First-principles data

[DFT (LDA)] Mo2Ta2S3Se5 in P3m1, neutral sulfur-on-selenium antisite (site 1 of 5), supercell size: 48 atoms, reference: pure elements (remark: doubtful: it includes the strain energy of another functional's geometry): E_form = -0.44 eV
[DFT (LDA)] Al9InSb10 in P1, neutral aluminum vacancy (site 3 of 9), supercell size: 40 atoms, reference: pure elements (remark: doubtful: it includes the strain energy of another functional's geometry): E_form = 2.78 eV